DFT results

- monoclinic Ag2AuAsTe4 (P2/m): r2SCAN+rVV10 mean Bader charge (Ag) 0.16 e, mean Bader charge (Au) -0.23 e, mean Bader charge (As) 0.20 e, mean Bader charge (Te) -0.07 e
- tetragonal MgAg3Zn2 (P4/mmm): r²SCAN mean Bader charge (Mg) 1.57 e, mean Bader charge (Ag) -0.70 e, mean Bader charge (Zn) 0.27 e
- AuSH (Aem2): HSE06 calculated least direct gap 2.59 eV, calculated band gap with spin-orbit coupling 2.15 eV, calculated least direct gap with spin-orbit coupling 2.29 eV
- orthorhombic Hf4ZnIn2 (Cmmm): r²SCAN plasma frequency 3.61 eV, rms Fermi velocity 4.29 ×10⁵ m/s, resistivity times mean free path 17.5 ×10⁻¹⁶ Ω m², lowest plasma frequency 1.88 eV, highest plasma frequency 4.62 eV, resistivity times mean free path along best axis 10.7 ×10⁻¹⁶ Ω m²
- HfCo3Si2 (P6/mmm): r²SCAN permittivity at 633 nm (ε1) 5.1, permittivity at 633 nm (ε2) 18
- SrMo2O4(AsO4)2 (P21/c): r2SCAN shifted to the HSE06 gap refractive index at long wavelengths 1.95, electronic permittivity 3.78, refractive index at 589 nm 1.99, birefringence at long wavelengths 0.124, birefringence at 589 nm 0.131, Abbe number 26
- tetragonal LaEu2SnN (P4/mmm): r2SCAN+rVV10 electrons per atom (filled shells, N 2p) 4.0, band centre from the Fermi level (filled shells, N 2p) -2.67 eV
- orthorhombic MgZnGa2 (Pnma): r²SCAN interband ε2 (3 eV) 16, interband ε2 (5 eV) 2.9